gaseous HfBr(NMe2)3, name: bromotris(dimethylamido)hafnium / G0W0@ωB97X-D3(BJ)//ωB97X-D3(BJ) (remark: not checked against measurements) / binding energy of occupied level 7 (counted from the highest, with levels of like energy grouped): 13.9 eV / binding energy of occupied level 8 (counted from the highest, with levels of like energy grouped): 15.1 eV / binding energy of occupied level 9 (counted from the highest, with levels of like energy grouped): 15.6 eV / binding energy of occupied level 10 (counted from the highest, with levels of like energy grouped): 16.1 eV / binding energy of occupied level 11 (counted from the highest, with levels of like energy grouped): 19.9 eV / binding energy of occupied level 12 (counted from the highest, with levels of like energy grouped): 22.5 eV
gaseous SbEt, name: ethylantimony / G0W0@ωB97X-D3(BJ)//ωB97X-D3(BJ) (remark: not checked against measurements) / binding energy of occupied level 7 (counted from the highest, with levels of like energy grouped): 14.5 eV / binding energy of occupied level 8 (counted from the highest, with levels of like energy grouped): 15.5 eV / binding energy of occupied level 9 (counted from the highest, with levels of like energy grouped): 15.7 eV / binding energy of occupied level 10 (counted from the highest, with levels of like energy grouped): 16.8 eV / binding energy of occupied level 11 (counted from the highest, with levels of like energy grouped): 20.5 eV / binding energy of occupied level 12 (counted from the highest, with levels of like energy grouped): 24.3 eV
gaseous SnMeCl2, name: dichloro(methyl)tin / G0W0@ωB97X-D3(BJ)//ωB97X-D3(BJ) (remark: not checked against measurements) / binding energy of occupied level 7 (counted from the highest, with levels of like energy grouped): 13.0 eV / binding energy of occupied level 8 (counted from the highest, with levels of like energy grouped): 15.1 eV / binding energy of occupied level 9 (counted from the highest, with levels of like energy grouped): 15.8 eV / binding energy of occupied level 10 (counted from the highest, with levels of like energy grouped): 16.3 eV / binding energy of occupied level 11 (counted from the highest, with levels of like energy grouped): 23.1 eV / binding energy of occupied level 12 (counted from the highest, with levels of like energy grouped): 24.5 eV
gaseous B(vinyl)3, name: trivinylborane / G0W0@ωB97X-D3(BJ)//ωB97X-D3(BJ) / binding energy of occupied level 7 (counted from the highest, with levels of like energy grouped): 16.0 eV / binding energy of occupied level 8 (counted from the highest, with levels of like energy grouped): 16.3 eV / binding energy of occupied level 9 (counted from the highest, with levels of like energy grouped): 19.0 eV / binding energy of occupied level 10 (counted from the highest, with levels of like energy grouped): 19.6 eV
gaseous Nb(NtBu), name: (tert-butylimido)niobium / G0W0@ωB97X-D3(BJ)//ωB97X-D3(BJ) (remark: not checked against measurements) / binding energy of occupied level 7 (counted from the highest, with levels of like energy grouped): 13.6 eV / binding energy of occupied level 8 (counted from the highest, with levels of like energy grouped): 14.9 eV / binding energy of occupied level 9 (counted from the highest, with levels of like energy grouped): 14.9 eV / binding energy of occupied level 10 (counted from the highest, with levels of like energy grouped): 17.1 eV / binding energy of occupied level 11 (counted from the highest, with levels of like energy grouped): 22.0 eV / binding energy of occupied level 12 (counted from the highest, with levels of like energy grouped): 22.1 eV
gaseous n-C3F7, name: heptafluoropropyl radical / G0W0@ωB97X-D3(BJ)//ωB97X-D3(BJ) (remark: not checked against measurements) / binding energy of occupied level 7 (counted from the highest, with levels of like energy grouped): 17.1 eV / binding energy of occupied level 8 (counted from the highest, with levels of like energy grouped): 17.6 eV / binding energy of occupied level 9 (counted from the highest, with levels of like energy grouped): 17.9 eV / binding energy of occupied level 10 (counted from the highest, with levels of like energy grouped): 18.5 eV / binding energy of occupied level 11 (counted from the highest, with levels of like energy grouped): 19.5 eV / binding energy of occupied level 12 (counted from the highest, with levels of like energy grouped): 19.9 eV
gaseous ClF3, name: chlorine trifluoride / G0W0@ωB97X-D3(BJ)//ωB97X-D3(BJ) / binding energy of occupied level 7 (counted from the highest, with levels of like energy grouped): 19.3 eV
gaseous Ru(MeCp)H, name: hydrido(methylcyclopentadienyl)ruthenium / G0W0@ωB97X-D3(BJ)//ωB97X-D3(BJ) (remark: not checked against measurements) / binding energy of occupied level 7 (counted from the highest, with levels of like energy grouped): 12.8 eV / binding energy of occupied level 8 (counted from the highest, with levels of like energy grouped): 13.1 eV / binding energy of occupied level 9 (counted from the highest, with levels of like energy grouped): 13.9 eV / binding energy of occupied level 10 (counted from the highest, with levels of like energy grouped): 14.3 eV / binding energy of occupied level 11 (counted from the highest, with levels of like energy grouped): 14.8 eV / binding energy of occupied level 12 (counted from the highest, with levels of like energy grouped): 14.8 eV
gaseous Hf(NEt2)3, name: tris(diethylamido)hafnium / G0W0@ωB97X-D3(BJ)//ωB97X-D3(BJ) (remark: not checked against measurements) / binding energy of occupied level 7 (counted from the highest, with levels of like energy grouped): 12.4 eV / binding energy of occupied level 8 (counted from the highest, with levels of like energy grouped): 12.9 eV / binding energy of occupied level 9 (counted from the highest, with levels of like energy grouped): 13.3 eV / binding energy of occupied level 10 (counted from the highest, with levels of like energy grouped): 13.6 eV / binding energy of occupied level 11 (counted from the highest, with levels of like energy grouped): 14.1 eV / binding energy of occupied level 12 (counted from the highest, with levels of like energy grouped): 14.3 eV
gaseous TaCl4I, name: tetrachloroiodotantalum / G0W0@ωB97X-D3(BJ)//ωB97X-D3(BJ) (remark: not checked against measurements) / binding energy of occupied level 7 (counted from the highest, with levels of like energy grouped): 12.9 eV / binding energy of occupied level 8 (counted from the highest, with levels of like energy grouped): 13.3 eV / binding energy of occupied level 9 (counted from the highest, with levels of like energy grouped): 13.6 eV / binding energy of occupied level 10 (counted from the highest, with levels of like energy grouped): 14.0 eV / binding energy of occupied level 11 (counted from the highest, with levels of like energy grouped): 14.0 eV / binding energy of occupied level 12 (counted from the highest, with levels of like energy grouped): 14.4 eV
gaseous CoCp(PF3), name: (cyclopentadienyl)(trifluorophosphine)cobalt / G0W0@ωB97X-D3(BJ)//ωB97X-D3(BJ) (remark: not checked against measurements) / binding energy of occupied level 7 (counted from the highest, with levels of like energy grouped): 9.1 eV / binding energy of occupied level 8 (counted from the highest, with levels of like energy grouped): 9.2 eV / binding energy of occupied level 9 (counted from the highest, with levels of like energy grouped): 9.5 eV / binding energy of occupied level 10 (counted from the highest, with levels of like energy grouped): 9.8 eV / binding energy of occupied level 11 (counted from the highest, with levels of like energy grouped): 10.4 eV / binding energy of occupied level 12 (counted from the highest, with levels of like energy grouped): 10.7 eV
gaseous MnI, name: manganese monoiodide / G0W0@ωB97X-D3(BJ)//ωB97X-D3(BJ) (remark: not checked against measurements) / binding energy of occupied level 7 (counted from the highest, with levels of like energy grouped): 14.4 eV / binding energy of occupied level 8 (counted from the highest, with levels of like energy grouped): 20.2 eV
gaseous In(allyl)2, name: bis(allyl)indium / G0W0@ωB97X-D3(BJ)//ωB97X-D3(BJ) (remark: not checked against measurements) / binding energy of occupied level 7 (counted from the highest, with levels of like energy grouped): 11.1 eV / binding energy of occupied level 8 (counted from the highest, with levels of like energy grouped): 12.4 eV / binding energy of occupied level 9 (counted from the highest, with levels of like energy grouped): 13.0 eV / binding energy of occupied level 10 (counted from the highest, with levels of like energy grouped): 13.1 eV / binding energy of occupied level 11 (counted from the highest, with levels of like energy grouped): 13.3 eV / binding energy of occupied level 12 (counted from the highest, with levels of like energy grouped): 14.5 eV
gaseous BBr3(SMe2), name: tribromo(dimethyl sulfide)boron / G0W0@ωB97X-D3(BJ)//ωB97X-D3(BJ) / binding energy of occupied level 7 (counted from the highest, with levels of like energy grouped): 13.9 eV / binding energy of occupied level 8 (counted from the highest, with levels of like energy grouped): 14.3 eV / binding energy of occupied level 9 (counted from the highest, with levels of like energy grouped): 15.7 eV / binding energy of occupied level 10 (counted from the highest, with levels of like energy grouped): 16.1 eV / binding energy of occupied level 11 (counted from the highest, with levels of like energy grouped): 16.6 eV / binding energy of occupied level 12 (counted from the highest, with levels of like energy grouped): 17.3 eV
gaseous Se(SiMe3)2, name: bis(trimethylsilyl)selenium / G0W0@ωB97X-D3(BJ)//ωB97X-D3(BJ) / binding energy of occupied level 7 (counted from the highest, with levels of like energy grouped): 13.9 eV / binding energy of occupied level 8 (counted from the highest, with levels of like energy grouped): 14.4 eV / binding energy of occupied level 9 (counted from the highest, with levels of like energy grouped): 14.8 eV / binding energy of occupied level 10 (counted from the highest, with levels of like energy grouped): 15.3 eV / binding energy of occupied level 11 (counted from the highest, with levels of like energy grouped): 15.9 eV
gaseous CoCl(NH2), name: amidochlorocobalt / G0W0@ωB97X-D3(BJ)//ωB97X-D3(BJ) (remark: not checked against measurements) / binding energy of occupied level 7 (counted from the highest, with levels of like energy grouped): 11.2 eV / binding energy of occupied level 8 (counted from the highest, with levels of like energy grouped): 11.7 eV / binding energy of occupied level 9 (counted from the highest, with levels of like energy grouped): 11.8 eV / binding energy of occupied level 10 (counted from the highest, with levels of like energy grouped): 12.0 eV / binding energy of occupied level 11 (counted from the highest, with levels of like energy grouped): 12.3 eV / binding energy of occupied level 12 (counted from the highest, with levels of like energy grouped): 13.1 eV
gaseous GeCl2(OH), name: dichloro(hydroxo)germanium / G0W0@ωB97X-D3(BJ)//ωB97X-D3(BJ) (remark: not checked against measurements) / binding energy of occupied level 7 (counted from the highest, with levels of like energy grouped): 13.2 eV / binding energy of occupied level 8 (counted from the highest, with levels of like energy grouped): 13.3 eV / binding energy of occupied level 9 (counted from the highest, with levels of like energy grouped): 13.6 eV / binding energy of occupied level 10 (counted from the highest, with levels of like energy grouped): 13.9 eV / binding energy of occupied level 11 (counted from the highest, with levels of like energy grouped): 14.1 eV / binding energy of occupied level 12 (counted from the highest, with levels of like energy grouped): 14.5 eV
gaseous Mo(CO)5(NMe3), name: pentacarbonyl(trimethylamine)molybdenum / G0W0@ωB97X-D3(BJ)//ωB97X-D3(BJ) (remark: not checked against measurements) / binding energy of occupied level 7 (counted from the highest, with levels of like energy grouped): 14.1 eV / binding energy of occupied level 8 (counted from the highest, with levels of like energy grouped): 14.6 eV / binding energy of occupied level 9 (counted from the highest, with levels of like energy grouped): 14.8 eV / binding energy of occupied level 10 (counted from the highest, with levels of like energy grouped): 15.1 eV / binding energy of occupied level 11 (counted from the highest, with levels of like energy grouped): 15.4 eV / binding energy of occupied level 12 (counted from the highest, with levels of like energy grouped): 15.6 eV
gaseous NiBr2, name: nickel dibromide / G0W0@ωB97X-D3(BJ)//ωB97X-D3(BJ) (remark: not checked against measurements) / binding energy of occupied level 7 (counted from the highest, with levels of like energy grouped): 12.4 eV / binding energy of occupied level 8 (counted from the highest, with levels of like energy grouped): 13.2 eV / binding energy of occupied level 9 (counted from the highest, with levels of like energy grouped): 14.5 eV / binding energy of occupied level 10 (counted from the highest, with levels of like energy grouped): 14.5 eV / binding energy of occupied level 11 (counted from the highest, with levels of like energy grouped): 15.5 eV / binding energy of occupied level 12 (counted from the highest, with levels of like energy grouped): 15.7 eV
gaseous In(SiH3)2, name: bis(silyl)indium / G0W0@ωB97X-D3(BJ)//ωB97X-D3(BJ) (remark: not checked against measurements) / binding energy of occupied level 7 (counted from the highest, with levels of like energy grouped): 17.6 eV / binding energy of occupied level 8 (counted from the highest, with levels of like energy grouped): 24.3 eV / binding energy of occupied level 9 (counted from the highest, with levels of like energy grouped): 24.6 eV
gaseous GeCl2(OEt), name: dichloro(ethoxo)germanium / G0W0@ωB97X-D3(BJ)//ωB97X-D3(BJ) (remark: not checked against measurements) / binding energy of occupied level 7 (counted from the highest, with levels of like energy grouped): 12.1 eV / binding energy of occupied level 8 (counted from the highest, with levels of like energy grouped): 12.4 eV / binding energy of occupied level 9 (counted from the highest, with levels of like energy grouped): 12.6 eV / binding energy of occupied level 10 (counted from the highest, with levels of like energy grouped): 13.0 eV / binding energy of occupied level 11 (counted from the highest, with levels of like energy grouped): 13.4 eV / binding energy of occupied level 12 (counted from the highest, with levels of like energy grouped): 13.9 eV
gaseous B2Br4, name: diboron tetrabromide / G0W0@ωB97X-D3(BJ)//ωB97X-D3(BJ) / binding energy of occupied level 7 (counted from the highest, with levels of like energy grouped): 15.8 eV / binding energy of occupied level 8 (counted from the highest, with levels of like energy grouped): 17.9 eV
gaseous GeF2(NH2), name: amidodifluorogermanium / G0W0@ωB97X-D3(BJ)//ωB97X-D3(BJ) (remark: not checked against measurements) / binding energy of occupied level 7 (counted from the highest, with levels of like energy grouped): 15.2 eV / binding energy of occupied level 8 (counted from the highest, with levels of like energy grouped): 15.7 eV / binding energy of occupied level 9 (counted from the highest, with levels of like energy grouped): 16.0 eV / binding energy of occupied level 10 (counted from the highest, with levels of like energy grouped): 16.2 eV / binding energy of occupied level 11 (counted from the highest, with levels of like energy grouped): 17.8 eV / binding energy of occupied level 12 (counted from the highest, with levels of like energy grouped): 19.0 eV
gaseous YCl3(NHMe2), name: trichloro(dimethylamine)yttrium / G0W0@ωB97X-D3(BJ)//ωB97X-D3(BJ) (remark: not checked against measurements) / binding energy of occupied level 7 (counted from the highest, with levels of like energy grouped): 15.5 eV / binding energy of occupied level 8 (counted from the highest, with levels of like energy grouped): 16.8 eV / binding energy of occupied level 9 (counted from the highest, with levels of like energy grouped): 17.3 eV / binding energy of occupied level 10 (counted from the highest, with levels of like energy grouped): 18.5 eV / binding energy of occupied level 11 (counted from the highest, with levels of like energy grouped): 22.6 eV / binding energy of occupied level 12 (counted from the highest, with levels of like energy grouped): 23.5 eV
gaseous YCl3(OH2), name: aquatrichloroyttrium / G0W0@ωB97X-D3(BJ)//ωB97X-D3(BJ) (remark: not checked against measurements) / binding energy of occupied level 7 (counted from the highest, with levels of like energy grouped): 21.8 eV / binding energy of occupied level 8 (counted from the highest, with levels of like energy grouped): 23.7 eV / binding energy of occupied level 9 (counted from the highest, with levels of like energy grouped): 33.5 eV / binding energy of occupied level 10 (counted from the highest, with levels of like energy grouped): 33.5 eV / binding energy of occupied level 11 (counted from the highest, with levels of like energy grouped): 35.4 eV
gaseous CoCl2(NH2), name: amidodichlorocobalt / G0W0@ωB97X-D3(BJ)//ωB97X-D3(BJ) (remark: not checked against measurements) / binding energy of occupied level 7 (counted from the highest, with levels of like energy grouped): 11.5 eV / binding energy of occupied level 8 (counted from the highest, with levels of like energy grouped): 11.5 eV / binding energy of occupied level 9 (counted from the highest, with levels of like energy grouped): 11.7 eV / binding energy of occupied level 10 (counted from the highest, with levels of like energy grouped): 12.2 eV / binding energy of occupied level 11 (counted from the highest, with levels of like energy grouped): 12.3 eV / binding energy of occupied level 12 (counted from the highest, with levels of like energy grouped): 12.6 eV
gaseous CoCp(CNMe), name: (cyclopentadienyl)(methyl isocyanide)cobalt / G0W0@ωB97X-D3(BJ)//ωB97X-D3(BJ) (remark: not checked against measurements) / binding energy of occupied level 7 (counted from the highest, with levels of like energy grouped): 8.0 eV / binding energy of occupied level 8 (counted from the highest, with levels of like energy grouped): 8.2 eV / binding energy of occupied level 9 (counted from the highest, with levels of like energy grouped): 8.2 eV / binding energy of occupied level 10 (counted from the highest, with levels of like energy grouped): 9.3 eV / binding energy of occupied level 11 (counted from the highest, with levels of like energy grouped): 9.6 eV / binding energy of occupied level 12 (counted from the highest, with levels of like energy grouped): 12.3 eV
gaseous P(OH), name: hydroxophosphorus / G0W0@ωB97X-D3(BJ)//ωB97X-D3(BJ) (remark: not checked against measurements) / binding energy of occupied level 7 (counted from the highest, with levels of like energy grouped): 15.5 eV / binding energy of occupied level 8 (counted from the highest, with levels of like energy grouped): 16.8 eV / binding energy of occupied level 9 (counted from the highest, with levels of like energy grouped): 20.0 eV / binding energy of occupied level 10 (counted from the highest, with levels of like energy grouped): 20.7 eV / binding energy of occupied level 11 (counted from the highest, with levels of like energy grouped): 32.5 eV
gaseous Sc(NH2)2, name: diamidoscandium / G0W0@ωB97X-D3(BJ)//ωB97X-D3(BJ) (remark: not checked against measurements) / binding energy of occupied level 7 (counted from the highest, with levels of like energy grouped): 37.9 eV / binding energy of occupied level 8 (counted from the highest, with levels of like energy grouped): 38.6 eV
gaseous TeO2F, name: fluorodioxotellurium / G0W0@ωB97X-D3(BJ)//ωB97X-D3(BJ) (remark: not checked against measurements) / binding energy of occupied level 7 (counted from the highest, with levels of like energy grouped): 14.7 eV / binding energy of occupied level 8 (counted from the highest, with levels of like energy grouped): 15.6 eV / binding energy of occupied level 9 (counted from the highest, with levels of like energy grouped): 15.9 eV / binding energy of occupied level 10 (counted from the highest, with levels of like energy grouped): 16.1 eV / binding energy of occupied level 11 (counted from the highest, with levels of like energy grouped): 16.3 eV / binding energy of occupied level 12 (counted from the highest, with levels of like energy grouped): 16.7 eV
gaseous Nb(NMe2), name: (dimethylamido)niobium / G0W0@ωB97X-D3(BJ)//ωB97X-D3(BJ) (remark: not checked against measurements) / binding energy of occupied level 7 (counted from the highest, with levels of like energy grouped): 15.0 eV / binding energy of occupied level 8 (counted from the highest, with levels of like energy grouped): 15.4 eV / binding energy of occupied level 9 (counted from the highest, with levels of like energy grouped): 15.6 eV / binding energy of occupied level 10 (counted from the highest, with levels of like energy grouped): 19.8 eV / binding energy of occupied level 11 (counted from the highest, with levels of like energy grouped): 22.8 eV / binding energy of occupied level 12 (counted from the highest, with levels of like energy grouped): 27.1 eV
gaseous ZrBr2, name: zirconium dibromide / G0W0@ωB97X-D3(BJ)//ωB97X-D3(BJ) (remark: not checked against measurements) / binding energy of occupied level 7 (counted from the highest, with levels of like energy grouped): 23.4 eV / binding energy of occupied level 8 (counted from the highest, with levels of like energy grouped): 23.7 eV / binding energy of occupied level 9 (counted from the highest, with levels of like energy grouped): 37.0 eV / binding energy of occupied level 10 (counted from the highest, with levels of like energy grouped): 38.2 eV